DFT results

- C₁₂H₁₄AgF₆N₆P (space group #15): DFT-HSE06 calculated band gap 3.05 eV